compound  symmetry  case  functional  remark  result
cubic cobalt  Fm-3m, no. 225  freestanding 0.48-nm-diameter nanowire oriented along the [100] direction, 6 atoms per unit cell  DFT (PBEsol)  -  largest local magnetic moment on any atom 1.88 μB; minimum atomic magnetic moment m_min (negative when opposite to the largest moment) 1.74 μB; summed site magnetic moments Σm_i per 6-atom cell 11.00 μB
Ru  P63/mmc  free-standing 1.15 nm diameter [10-10] nanowire, 36 atoms per repeat  PBEsol on rescaled r2SCAN geometries  functionals differ widely on its moments  largest local magnetic moment on any atom 0.37 μB; minimum atomic magnetic moment m_min (negative when opposite to the largest moment) 0.00 μB; summed site magnetic moments Σm_i per 36-atom cell 2.50 μB